First-principles data

With DFT-PBEsol, we obtain for a (11-20)-oriented Fe7Co surface in No. 187 (4.9 Å film) (remark: doubtful) a work function of 4.59 eV.

Calculations on a (001)-oriented Rh2Pt5 surface in No. 12 (18.2 Å film) with OFR2 yield a work function of 5.23 eV.

With DFT-r2SCAN, we obtain for a (110)-oriented V3Mo2Ru surface in No. 123 (8.5 Å film) a work function of 4.64 eV.

With optPBE-vdW, we obtain for the (11-20) surface of LaFe2Si in R-3m (8.1 Å film) a work function of 3.81 eV.